DFT results

MnIr₂Al (space group P4/mmm) by r2SCAN → ΔH_f -0.75 eV per atom
GdSn3 (space group P4/mmm), -1% uniaxial strain along [110] by PBEsol → a 4.624 Å, cell length c 4.677 Å, ρ 8.524 g/cc, mean distance to the closest neighbouring atom 3.254 Å, smallest first-neighbour distance of gadolinium 3.254 Å, longest Gd bond length in the first coordination shell 3.288 Å
FeIr4 (space group C2/m), -3% biaxial strain in the (001) plane, other dimensions held by PBEsol+DMFT → max. long-lived d moment (PM state) 0.810 μB, maximum equal-time d-shell moment 1.989 μB, quasiparticle mass renormalisation 1.429
Ti6ScInN2 (space group P4/mmm) by PET-OMAD-S (machine-learned potential) → lowest ω_opt(Γ) (< 0 if imaginary) 134.8 cm^-1
Y2Ru3Cu (space group R-3m), +1.2% biaxial strain in the (0001) plane by r2SCAN → mean density of states in a window of roughly ±0.2 eV centred on E_F 1.046 states/eV per atom, strain energy per atom 4.723 meV atom⁻¹, mean in-plane stress σ_∥ (positive = tensile) 3.464 GPa
Nb₂MoReTe₈ (space group P3m1) by LDA → mean density of states in a window of roughly ±0.4 eV centred on E_F 0.622 states/eV per atom, maximum spin magnetic moment on a single atom 0.000 μB
C₆H₈O₄ (space group P1) by HSE06+D3 → longest O bond length in the first coordination shell 1.434 Å
Nb₄W₂Si₃Ge (space group Immm) by PBEsol → mean atomic volume 15.3 A^3/atom